crystal  case  method  remark  (+1/0) charge transition level above the VBM of amorphous HfO$_{2}$ [eV]
oxygen vacancy with incorporated chlorine near the interface between amorphous HfO$_{2}$ and the amorphous SiO$_{2}$ beneath it  1.2 Å into the amorphous HfO2 from interface 1  HISS  one site in one model; a metastable level in HSE06; the glass itself may hold the carrier; includes a wider rearrangement of the stack; the same calculation in HSE06 missed its lab check  5.61